compound, case, method, remark, result
reaction of adsorbed H2O with adsorbed oxygen to form 2 adsorbed OH on Rh(111) carrying 11.9 preadsorbed O atoms per nm², A = 1.01 nm², harmonic transition-state theory on optB88-vdW//rev-vdW-DF2, "the same calculation in rev-vdW-DF2 missed its lab check on clean surfaces' barriers; the layer rearranges into a higher form than its reference, and a lower one may exist", "log10 of the forward rate constant in s⁻¹ (200 °C, per site at unit coverages) 4.7; log10 of the forward rate constant in s⁻¹ (300 °C, per site at unit coverages) 6.1; log10 of the forward rate constant in s⁻¹ (400 °C, per site at unit coverages) 7.1; log10 of the backward rate constant in s⁻¹ (300 °C, per site at unit coverages) 13.1"
*CHNH2 → *CNH2 + *H on NiAl(100) (Al-terminated), -, harmonic transition-state theory on RPBE//rev-vdW-DF2, -, "log10 of the forward rate constant in s⁻¹ (200 °C) 1.7; log10 of the forward rate constant in s⁻¹ (300 °C) 3.9; log10 of the forward rate constant in s⁻¹ (400 °C) 5.4; log10 of the backward rate constant in s⁻¹ (300 °C, per site at unit coverages) 8.5"
reaction H2O* + I* → HI* + OH* on the Si/Ti-terminated Ti5Si3(0001) surface, -, harmonic transition-state theory on RPBE//rev-vdW-DF2, "the program warned about an electronic state; only an estimate, as no saddle converged", "log10 of the forward rate constant in s⁻¹ (200 °C, per site at unit coverages) -2.2; log10 of the forward rate constant in s⁻¹ (300 °C, per site at unit coverages) 0.4; log10 of the forward rate constant in s⁻¹ (400 °C, per site at unit coverages) 2.2; log10 of the backward rate constant in s⁻¹ (300 °C, per site at unit coverages) 7.5"
the reaction Ni(CH2CHCH2)(Cp)* → Ni(CH2CHCH2)* + (Cp)* on Al-terminated Ni2Al3(10-11), -, harmonic transition-state theory on optB88-vdW//rev-vdW-DF2, the same calculation in rev-vdW-DF2 missed its lab check on barriers; DFT didn't follow the whole path, "log10 of the forward rate constant in s⁻¹ (200 °C) 7.7; log10 of the forward rate constant in s⁻¹ (300 °C) 8.5; log10 of the forward rate constant in s⁻¹ (400 °C) 9.1; log10 of the backward rate constant in s⁻¹ (300 °C, per site at unit coverages) -16.4; log10 of the reaction probability per collision from the gas (300 °C) 0.0"
the reaction Co(CH2CHCH2)(CO)3* → Co(CH2CHCH2)(CO)2* + CO* on Co/Si-terminated CoSi2(110), -, harmonic transition-state theory on r²SCAN+rVV10//rev-vdW-DF2, "the same calculation in rev-vdW-DF2 missed its lab check on barriers; an adsorbed state has a lower form, perhaps behind a barrier; DFT didn't follow the whole path", log10 of the forward rate constant in s⁻¹ (200 °C) 10.6; log10 of the forward rate constant in s⁻¹ (300 °C) 10.8; log10 of the forward rate constant in s⁻¹ (400 °C) 10.9
reaction WBr5* + Si* → WBr4* + SiBr* on Si-terminated tetragonal WSi2(112) precovered with 14.5 Si per nm², A = 1.24 nm², harmonic transition-state theory on r²SCAN+rVV10//rev-vdW-DF2, "the same calculation in rev-vdW-DF2 missed its lab check on clean surfaces' barriers; it may split as it lands; the surface itself rearranges; the search may have missed a lower arrangement of the layer; only an estimate, as no saddle converged; may be too fast, as any rise to the separated fragments isn't counted", "log10 of the forward rate constant in s⁻¹ (200 °C, per site at unit coverages) -3.7; log10 of the forward rate constant in s⁻¹ (300 °C, per site at unit coverages) -0.9; log10 of the forward rate constant in s⁻¹ (400 °C, per site at unit coverages) 1.1"
reaction Ti(CH3CH(CH3)O)4* + H* → Ti(CH3CH(CH3)O)3* + CH3CH(CH3)OH* on Si-terminated C54-TiSi2(111) precovered with 13.2 H per nm², A = 1.82 nm², harmonic transition-state theory on r²SCAN+rVV10//rev-vdW-DF2, "the same calculation in rev-vdW-DF2 missed its lab check on clean surfaces' barriers; the surface itself rearranges; the layer rearranges into a lower form than its reference; the layer has a lower arrangement that the search missed; the layer rearranges into a higher form than its reference, and a lower one may exist; the search may have missed a lower arrangement of the layer; may include a further rebuilding of the surface; the barrier may be too low, as DFT didn't follow the whole path; may be too fast, as any rise to the separated fragments isn't counted", "log10 of the forward rate constant in s⁻¹ (200 °C, per site at unit coverages) -5.5; log10 of the forward rate constant in s⁻¹ (300 °C, per site at unit coverages) -2.2; log10 of the forward rate constant in s⁻¹ (400 °C, per site at unit coverages) 0.1"
reaction Ir(cod)(Cp)* → Ir(Cp)* + cod* on Ir(111) precovered with 1.2 (Cp) per nm², "1.61 nm² cell, cod: 1,5-cyclooctadiene", harmonic transition-state theory on r²SCAN+rVV10//rev-vdW-DF2, "the same calculation in rev-vdW-DF2 missed its lab check on clean surfaces' barriers; a stray imaginary mode, so a lower structure may lie near; DFT didn't follow the whole path; may be too fast, as any rise to the separated fragments isn't counted", "log10 of the forward rate constant in s⁻¹ (200 °C) -7.2; log10 of the forward rate constant in s⁻¹ (300 °C) -3.5; log10 of the forward rate constant in s⁻¹ (400 °C) -0.9; log10 of the reaction probability per collision from the gas (300 °C, if the layer doesn't block it) -9.8"
RuO(ads) → Ru(ads) + O(ads) on mixed Al/Ru-terminated RuAl(110), -, harmonic transition-state theory on optB88-vdW//rev-vdW-DF2, the same calculation in rev-vdW-DF2 missed its lab check on barriers, "log10 of the forward rate constant in s⁻¹ (200 °C) 10.4; log10 of the forward rate constant in s⁻¹ (300 °C) 10.7; log10 of the forward rate constant in s⁻¹ (400 °C) 10.9; log10 of the backward rate constant in s⁻¹ (300 °C, per site at unit coverages) 6.4"
reaction Mo((CH3)3CN)2Cl2* → Mo(CH3C(CH2)(CH3)N)((CH3)3CN)Cl2* + H* on Mo(110) precovered with 11.4 H per nm², A = 1.75 nm², harmonic transition-state theory on rev-vdW-DF2, "this method missed its lab check on clean surfaces' barriers; may be too fast, as any rise to the separated fragments isn't counted", "log10 of the forward rate constant in s⁻¹ (200 °C) 6.1; log10 of the forward rate constant in s⁻¹ (300 °C) 7.3; log10 of the forward rate constant in s⁻¹ (400 °C) 8.1; log10 of the reaction probability per collision from the gas (300 °C, if the layer doesn't block it) 0.0"
"step Si3H8* + F* → SiH3SiH2SiH2* + HF* on ZrSi2(021) in the setting with c < a < b, Si-terminated", -, harmonic transition-state theory on rev-vdW-DF2, "this method missed its lab check on barriers; an adsorbed state has a lower form, perhaps behind a barrier; a pose with a barely broken bond is lower; the path may rise further; a lower path, on which other bonds change too, may exist; only an estimate, as no saddle converged", "log10 of the forward rate constant in s⁻¹ (200 °C, per site at unit coverages) 3.2; log10 of the forward rate constant in s⁻¹ (300 °C, per site at unit coverages) 4.9; log10 of the forward rate constant in s⁻¹ (400 °C, per site at unit coverages) 6.2"
AlClI* dissociation to AlI* + Cl* on the (110) face of Al-terminated D0₂₃ (ZrAl3-type) ZrAl3, -, harmonic transition-state theory on optB88-vdW//rev-vdW-DF2, the same calculation in rev-vdW-DF2 missed its lab check on barriers, "log10 of the forward rate constant in s⁻¹ (200 °C) 9.3; log10 of the forward rate constant in s⁻¹ (300 °C) 9.8; log10 of the forward rate constant in s⁻¹ (400 °C) 10.3; log10 of the backward rate constant in s⁻¹ (300 °C, per site at unit coverages) 11.2"
decomposition of adsorbed Ru(CH2CHCHCH2)(CO)3 to adsorbed Ru(CH2CHCHCH2)(CO)2 and adsorbed CO on Ru(0001) with 10.1 preadsorbed H atoms per nm², A = 1.59 nm², harmonic transition-state theory on rev-vdW-DF2, "this method missed its lab check on clean surfaces' barriers; a ligand is bound by another atom than usual; the search may have missed a lower arrangement of the layer; may be too fast, as any rise to the separated fragments isn't counted", log10 of the forward rate constant in s⁻¹ (200 °C) 8.9; log10 of the forward rate constant in s⁻¹ (300 °C) 9.7; log10 of the forward rate constant in s⁻¹ (400 °C) 10.2
the reaction AlCl* → Al* + Cl* on Al/Rh-terminated RhAl(110) precovered with 4.9 AlCl per nm², 1.01 nm² cell, harmonic transition-state theory on optB88-vdW//rev-vdW-DF2, "the same calculation in rev-vdW-DF2 missed its lab check on clean surfaces' barriers; the barrier may be too high, as the path starts above the reactants' lowest state", log10 of the forward rate constant in s⁻¹ (200 °C) -7.2; log10 of the forward rate constant in s⁻¹ (300 °C) -3.8; log10 of the forward rate constant in s⁻¹ (400 °C) -1.5
the reaction CH3NCH* → CH3NC* + H* on Ni(111), -, harmonic transition-state theory on rev-vdW-DF2, this method missed its lab check on barriers, "log10 of the forward rate constant in s⁻¹ (200 °C) 6.9; log10 of the forward rate constant in s⁻¹ (300 °C) 8.1; log10 of the forward rate constant in s⁻¹ (400 °C) 9.0; log10 of the backward rate constant in s⁻¹ (300 °C, per site at unit coverages) 3.8"
SiCl4* → SiCl3* + Cl* on Ni/Si-terminated NiSi(111) with 1.9 Cp/nm² preadsorbed, A = 1.54 nm², harmonic transition-state theory on rev-vdW-DF2, "this method missed its lab check on clean surfaces' barriers; the saddle is mainly another motion than the bond's breaking; may be too fast, as any rise to the separated fragments isn't counted", "log10 of the forward rate constant in s⁻¹ (200 °C) 8.1; log10 of the forward rate constant in s⁻¹ (300 °C) 8.9; log10 of the forward rate constant in s⁻¹ (400 °C) 9.4; log10 of the reaction probability per collision from the gas (300 °C, if the layer doesn't block it) -2.9"